Simulation summary

an O vacancy near the interface of SiO2 on Si0.5Ge0.5(001) strained to Si, 1.8 Å into the amorphous SiO2 from interface 1, at a site bonded to 2 Si by TASK (remark: one site in one model; shallow levels aren't counted) => charge state stable throughout the band gap of Si₀.₅Ge₀.₅ 0.00 e